formula; space group; system; functional; remark; substitution energy [eV]
Zr4S2Se5Te; P3m1; S-site O (site 1 of 2), substituted fraction x = 1/6; MACE-MPA-0 (machine-learned potential); doubtful: it includes the strain energy of another functional's geometry; -2.4